Calculated properties

binary-encounter-Bethe (BEB) theory on Hartree-Fock orbitals with an ωB97M-V threshold gives gaseous Sn(CH2Ph)Cl3 (name: (benzyl)trichlorotin) (remark: this method missed its lab check) a σ_max (total electron-impact ionization) of 26.5 Å².